DFT results

bare Ru(0001) versus amorphous Si3N4 with 4.3 NH2 and 4.3 NH per nm², initial uptake of bis(ethylcyclopentadienyl)ruthenium after the inhibitor trimethylamine (100 Pa; a full layer wherever it stays), precursor at 10 Pa / transition-state theory on rev-vdW-DF2//r²SCAN+rVV10 (no better than guessing on published processes) (remark: this method missed its lab check on sticking probabilities; first steps on ideal surfaces, not a film's selectivity; one patch of a glass that a learned potential made; the slab has a lower form; this approach missed its lab check on selectivity; uptake on Ru(0001) is rough; uptake on Si3N4 is rough) / orders of magnitude by which uptake on Ru(0001) is faster than on Si$_{3}$N$_{4}$ at 150 °C 14.1 / orders of magnitude by which uptake on Ru(0001) is faster than on Si$_{3}$N$_{4}$ at 250 °C 11.4 / orders of magnitude by which uptake on Ru(0001) is faster than on Si$_{3}$N$_{4}$ at 350 °C 9.5